Calculated properties

r2SCAN on r2SCAN+rVV10 geometries gives one Ar atom in SiO2 in the amorphous state (bottleneck of one cell, ring = 9 Si + 9 O, d(bottleneck center–nearest atom) = 2.18 Å in the unperturbed host, guest–host d_min = 2.61 Å for Ar···O) (remark: not checked against measurements; a learned potential made the glass) an overall permeation barrier along the optimal minimum-energy path (MEP) through the glass, referenced to the isolated gas species of 1.39 eV and a migration energy Em (deepest site to the peak of the lowest-barrier path across the glass) of 1.49 eV.